DFT results

According to DFT (r2SCAN), S_Mo at the coincidence interface of tetragonal MoSi2(110) with α-quartz SiO2(0001) terminated by O (solute coverage 1 atom per 1.59 nm², 9:7 coincidence cell, 19° rotation, SiO2 strained 4.4% and 4%) (remark: not checked against measurements; an idealized interface, with no sites tried inside the SiO2; the partner has distorted; the conductor would break within itself first; the fracture surfaces are metastable; the bare oxygen-rich face may have a lower form) has a free-surface segregation energy (substitutional, bulk MoSi2 reference, solute on the MoSi2 fracture face, negative = binding) of -7.65 eV.